DFT results

gaseous Y(SH)2, name: bis(sulfanyl)yttrium by ωB97M-V//ωB97X-D3(BJ) => proportion of Y 5s character in the extra electron's orbital in the optimised anion structure 62 %, proportion of Y 4d character in the extra electron's orbital in the optimised anion structure 24 %, excess-electron MO fraction outside the free atoms' occupied AO shells (optimized anion) 9 %, RMS orbital radius of the additional electron in the relaxed negative ion 2.4 angstrom
gaseous YMeCl2, name: dichloro(methyl)yttrium by ωB97M-V//ωB97X-D3(BJ) => proportion of Y 5s character in the extra electron's orbital in the optimised anion structure 42 %, proportion of Y 4d character in the extra electron's orbital in the optimised anion structure 30 %, excess-electron MO fraction outside the free atoms' occupied AO shells (optimized anion) 24 %, RMS orbital radius of the additional electron in the relaxed negative ion 2.3 angstrom
gaseous YI2, name: yttrium diiodide by ωB97M-V//ωB97X-D3(BJ) => proportion of Y 5s character in the extra electron's orbital in the optimised anion structure 62 %, proportion of Y 4d character in the extra electron's orbital in the optimised anion structure 29 %, excess-electron MO fraction outside the free atoms' occupied AO shells (optimized anion) 8 %, RMS orbital radius of the additional electron in the relaxed negative ion 2.3 angstrom